Computed values

Formula; System; Functional; Remark; Result
amorphous In-Zn oxide (In:Zn = 1:2); "O atom (bonded to 3 In and 1 Zn; 3.45 Å from the defect) at interstitial H (charge -1; as a hydroxyl; nearest metals Zn at 2.3 Å, Zn at 2.6 Å, Zn at 2.6 Å, Zn at 2.6 Å and Zn at 2.7 Å)"; r2SCAN; "such values missed their lab check; a learned potential made the glass; it may ionize in a larger cell; metals trap two of the electrons, and in HSE06 such forms are almost never as stable as charge +1"; "electric quadrupole coupling constant C_Q of the O-17 nucleus 2.37 MHz; quadrupole asymmetry parameter η 0.69"
low-density amorphous InGaZnO4 (5.53 g/cm³); "O atom (bonded to 1 In, 1 Ga and 2 Zn; 3.42 Å from the defect) at an O vacancy (charge +2; the missing O was bonded to 1 Ga and 3 Zn; nearest metals Ga at 2.3 Å, Zn at 2.6 Å, Zn at 3.1 Å, Zn at 3.5 Å and Ga at 3.6 Å)"; LAK on r2SCAN geometries; "such values missed their lab check; a learned potential made the glass; the sign means little, as η is near 1"; electric quadrupole coupling constant C_Q of the O-17 nucleus -2.15 MHz
amorphous InGaZnO_x (In/Ga/Zn molar ratio 1/3/6); "O atom (bonded to 2 Ga and 1 Zn; 3.32 Å from the defect) at an O vacancy (charge 0; the missing O was bonded to 1 In and 2 Zn; nearest metals Zn at 1.6 Å, Zn at 1.7 Å, In at 1.9 Å, Zn at 3.0 Å and Zn at 3.0 Å)"; HSE06 on r2SCAN geometries; "such values missed their lab check; a learned potential made the glass"; electric quadrupole coupling constant C_Q of the O-17 nucleus 5.42 MHz
amorphous Ga-Zn mixed oxide with a molar Ga-to-Zn ratio of 2:1; "O atom (bonded to 3 Ga and 1 Zn; to 2 Ga and 1 Zn without the defect; 2.88 Å from the defect) at an O vacancy holding one H (charge +1; as H on metal; the missing O was bonded to 2 Ga and 1 Zn; nearest metals Ga at 1.8 Å, Zn at 2.0 Å, Ga at 2.5 Å, Zn at 3.1 Å and Ga at 3.3 Å)"; LAK on r2SCAN geometries; "such values missed their lab check; a learned potential made the glass"; electric quadrupole coupling constant C_Q of the O-17 nucleus -2.25 MHz